Q: What does LDA give for AlAgGeO4 (space group I-4, no. 82) (I-4 order with 33% unlike pairs) (remark: doubtful: it includes the strain energy of another functional's geometry)?
A: The total energy minus that of the I-4 configuration in which 100% of pairs are unlike is 45.78 meV/atom.